Task: estimate the rev-vdW-DF2//r2SCAN+rVV10 result for the reaction RuCp2 → Ru(C5H5)* + C5H5* (opening one of the surface's Si-O bonds; RuCp2 = bis(cyclopentadienyl)ruthenium) on amorphous SiO2 surface with 4.1 F atoms per nm² (1.45 nm² supercell) (remark: r2SCAN+rVV10 missed its lab check on barriers; one patch of a glass that a learned potential made; the slab has a lower form).
Answer: activation barrier relative to the adsorbed state 3.38 eV and energy of the transition state with respect to the separated reactants 2.84 eV

Task: estimate the rev-vdW-DF2//r2SCAN+rVV10 result for the reaction [C4H9S]* + Mo(C6H6)2 → [C4H9S]Mo(C6H6)* + C6H6 at a full inhibitor layer of butanethiol (bound by BuSH → C4H9S* + ½ H2; 6.1 per nm²) on bare W(110) slab (1.48 nm² supercell) (remark: not checked against measurements; from a constrained structure, not a true saddle).
Answer: activation barrier relative to the adsorbed state 9.56 eV

Q: What does transition-state theory on ωB97M-V//r2SCAN+rVV10 give for the reaction Ru(acac)(CO)2* + H2 → RuH(CO)2* + Hacac on amorphous WO3 with 4.1 OH per nm² (a model of tungsten's native oxide), carrying the product of O-H* + Ru(acac)2(CO)2 → O-Ru(acac)(CO)2* + Hacac (1.46 nm² supercell, gas pressure 10 Pa) (remark: not checked against measurements; a lower path may exist; one patch of a glass that a learned potential made; the precursor's own reaction is doubtful)?
A: The log10 of the site-normalized net reaction rate in s⁻¹ at 150 °C, with competing channels neglected is -13.6, the log10 of the site-normalized net reaction rate in s⁻¹ at 250 °C, with competing channels neglected is -10.6, the log10 of the site-normalized net reaction rate in s⁻¹ at 350 °C, with competing channels neglected is -8.5 and the log10 of the site-normalized net reaction rate in s⁻¹ at 450 °C, with competing channels neglected is -7.1.

Q: What does rev-vdW-DF2//r2SCAN+rVV10 give for the reaction O-H* + Mo(NtBu)2(NMe2)2 → O-Mo(NtBu)2(NMe2)* + HNMe2 (with further changes of bonds; Mo(NtBu)2(NMe2)2 = bis(tert-butylimido)bis(dimethylamido)molybdenum) on TiN(111), with a full layer of O in the places of the next N, and H on one O in three (1.62 nm² cell) (remark: not checked against measurements; other bonds change too)?
A: The reaction energy between isolated reactants and isolated products is -1.62 eV.

Task: estimate the transition-state theory on r2SCAN+rVV10 result for the reaction Si-H* + MoF6 → Si-F* + MoHF5 on hydrogen-terminated 4H-SiC(0001) surface with one H bonded to each topmost Si (0.98 nm² supercell, gas pressure 10 Pa) (remark: this method missed its lab check on sticking probabilities; an electron probably moves on adsorption; on the hexagonally stacked one of this polytype's two terraces).
Answer: Arrhenius activation energy for reaction from the adsorbed state (250 °C) 1.27 eV, log10 of the prefactor of the reaction from the adsorbed state in s⁻¹ at 250 °C 11.2 and log10(k/s⁻¹) from the adsorbed state at 250 °C -1.0

Task: estimate the transition-state theory on rev-vdW-DF2//r2SCAN+rVV10 result for (2,4-dimethylpentadienyl)(ethylcyclopentadienyl)ruthenium adsorbed on bare (001) face of TiSi2 in the C54 structure (Strukturbericht notation) (1.57 nm² supercell) (remark: not checked against measurements; its electronic state is in doubt; the adsorbed molecule has a nearly broken bond; the slab has a lower form).
Answer: Arrhenius activation energy of molecular desorption at 250 °C 2.67 eV, common logarithm of k_des in s⁻¹ for the molecularly adsorbed species leaving intact at 150 °C -12.8, common logarithm of k_des in s⁻¹ for the molecularly adsorbed species leaving intact at 250 °C -6.7, common logarithm of k_des in s⁻¹ for the molecularly adsorbed species leaving intact at 350 °C -2.6 and common logarithm of k_des in s⁻¹ for the molecularly adsorbed species leaving intact at 450 °C 0.4

Task: estimate the rev-vdW-DF2//r2SCAN+rVV10 result for H2O adsorbed on a full inhibitor layer of trimethoxy(phenyl)silane (bound by SiPh(OMe)3 + H* → SiC8H11O2* + CH4O; 2.5 per nm²) on amorphous HfO2 film surface with an areal OH density of 6.7/nm² (1.19 nm² supercell) (remark: r2SCAN+rVV10 missed its lab check on layers' densities and losses; one patch of a glass that a learned potential made).
Answer: adsorption energy for molecular (undissociated) adsorption, negative if favourable -0.59 eV

Q: What does transition-state theory on r2SCAN+rVV10 give for bis(ethylcyclopentadienyl)ruthenium adsorbed on a full inhibitor layer of aniline (bound by aniline + OH* → C6H6N* + H2O; 3.8 per nm²), less one molecule per cell, on disordered RuO2/Ru(0001) with 3.8 OH nm⁻², a stand-in for ruthenium's native oxide (1.57 nm² supercell, gas pressure 10 Pa) (remark: not checked against measurements; one patch of a glass that a learned potential made; with estimated vibrations)?
A: The log10(θ) at adsorption-desorption equilibrium for the intact molecule, 250 °C, reactions ignored is -2.9.

Task: estimate the rev-vdW-DF2//r2SCAN+rVV10 result for the reaction [C6H5N]H* + Ru(EtCp)2 → [C6H5N]Ru(EtCp)* + EtCpH (Ru(EtCp)2 = bis(ethylcyclopentadienyl)ruthenium) at a full inhibitor layer of aniline (bound by aniline + OH* → C6H6N* + H2O; 4.3 per nm²), less one molecule per cell, on amorphous InGaZnO4 film surface with an areal OH density of 6.9/nm² (1.16 nm² supercell) (remark: not checked against measurements; a higher saddle may lie on the way; one patch of a glass that a learned potential made; the slab has a lower form).
Answer: energy of the transition state with respect to the separated reactants 3.29 eV

Q: What does transition-state theory on rev-vdW-DF2//r2SCAN+rVV10 give for tricarbonyl(trimethylenemethane)ruthenium adsorbed on a full inhibitor layer of butanethiol (bound by BuSH + OH* → C4H9S* + H2O; 5.7 per nm²), less one molecule per cell, on Co native oxide surface model: wurtzite CoO(0001), 5.7 OH/nm², all bridging (1.40 nm² supercell, gas pressure 10 Pa) (remark: not checked against measurements; this method nearly closes the oxide's gap; with estimated vibrations)?
A: The log10(θ) at adsorption-desorption equilibrium for the intact molecule, 250 °C, reactions ignored is -10.5.

Q: What does HSE06-D3(BJ)//r2SCAN+rVV10 give for tricarbonyl(trimethylenemethane)ruthenium adsorbed on Si0.5Ge0.5(100) with OH on each dimer's Si and H on its Ge, on alternate sides of the row (1.22 nm² supercell) (remark: not checked against measurements; one random arrangement of the alloy)?
A: The adsorption energy for molecular (undissociated) adsorption, negative if favourable is -0.68 eV.

Q: What does transition-state theory on rev-vdW-DF2//r2SCAN+rVV10 give for the reaction Ru(acac)2(CO)2 → Ru(acac)2(CO)* + CO* (Ru(acac)2(CO)2 = bis(acetylacetonato)dicarbonylruthenium) at a full inhibitor layer of acetylacetone (enol) (bound by Hacac → C5H7O2* + ½ H2; 2.5 per nm²) on bare Ru(0001) slab (1.57 nm² supercell, gas pressure 10 Pa) (remark: not checked against measurements; a higher saddle may lie on the way; from a constrained structure, not a true saddle; other bonds change too; with estimated vibrations)?
A: The log10 of the back-reaction rate constant in s⁻¹ at 250 °C is 11.6.